1. monoclinic Ni$_5$AlPt$_8$Hf$_2$ (Cm), intermediate pair: r2SCAN+rVV10 density of states within about 0.4 eV of the Fermi level 0.650 states/eV per atom, spin polarisation near the Fermi level -38.88 %, net spin moment of the cell 8.841 μB, largest spin moment on one atom 0.990 μB
2. tetragonal Rh$_2$SrSiAs (I4mm), neutral H interstitial, 25-atom supercell: r2SCAN+SOC density of states within about 0.4 eV of the Fermi level 0.504 states/eV per atom
3. trigonal Ni$_2$CoV$_2$Si$_4$ (P3m1), neutral Ni-site vacancy (next to 7 Si and 1 V), 36-atom supercell: PBEsol density of states within about 0.4 eV of the Fermi level 0.754 states/eV per atom, spin polarisation near the Fermi level 13.02 %, net spin moment of the cell 6.365 μB, largest spin moment on one atom 0.854 μB
4. WTaS$_3$Se, neutral W-site vacancy in a sheet, 36-atom supercell: HSE06 density of states within about 0.4 eV of the Fermi level 0.282 states/eV per atom
5. monoclinic PtLaGe$_2$ (P2$_1$/m), Al atom occupying a Ge lattice site (3-fold site), 1 of 16 replaced: HSE06 density of states within about 0.4 eV of the Fermi level 0.316 states/eV per atom
6. Al4Ti3C6 (R-3m), neutral C vacancy (next to 3 Al and 3 Ti), 52-atom cell: r2SCAN+rVV10 density of states within about 0.4 eV of the Fermi level 0.173 states/eV per atom
7. cubic Ir$_7$Nb (Fm$\bar{3}$m), Ru atom occupying an Ir lattice site (next to 12 Ir), 1 of 28 replaced: HSE06 density of states within about 0.4 eV of the Fermi level 0.545 states/eV per atom
8. tetragonal AgRhBa$_2$N (P4/mmm): HSE06 density of states within about 0.4 eV of the Fermi level 0.346 states/eV per atom, shear modulus (Hill average) 28.96 GPa, Young's modulus (Hill average) 74.54 GPa, elastic constant C11 91.31 GPa, elastic constant C12 20.89 GPa, elastic constant C13 26.57 GPa